At the r²SCAN ΔSCF on r²SCAN+rVV10 geometries level, a C atom (in a molecule with no bond to the surface; bonded to N and 2 C; C-N 1.37 Å, C-C 1.40 to 1.41 Å) of intact adsorbed benzotriazole on TMS-functionalized α-cristobalite SiO2(101) with 2.4 O-TMS and 2.4 OH per nm² (at a coverage of 0.61/nm²) (remark: its lab check passed, but had no case like this; one of several forms of this termination) shows an EB(C 1s) (adsorbate-free surface E_vac = 0, calibrated to one experimental line) of 290.52 eV. According to HSE06 ΔSCF on r²SCAN+rVV10 geometries, a C atom (bonded to H, C and 2 Co) of intact adsorbed dicobalt hexacarbonyl tert-butylacetylene on fluorinated (-111) surface of monoclinic HfO2 with 18.3 F atoms per nm² (at a coverage of 0.76/nm²) (remark: its lab check passed, but had no case like this; the surface is metastable, as it has a lower form; a bond of the surface opens; less sure, as electrons probably drifted into a level that the hole pulls down) has an EB(C 1s) (adsorbate-free surface E_vac = 0, calibrated to one experimental line) of 290.23 eV. At the HSE06 ΔSCF on r²SCAN+rVV10 geometries level, a C atom (in C3NiO3; bonded to O and Ni; one of 3 alike) of the adsorbed product of the step Ni(CO)4 → Ni(CO)3* + CO on β-Si3N4(0001) with 6.0 NH2 and 6.0 NH per nm² (coverage 0.67 per nm²) (remark: its lab check passed, but had no case like this; the product may have lower forms; less sure, as electrons probably drifted into a level that the hole pulls down) shows an EB(C 1s) (adsorbate-free surface E_vac = 0, calibrated to one experimental line) of 291.62 eV.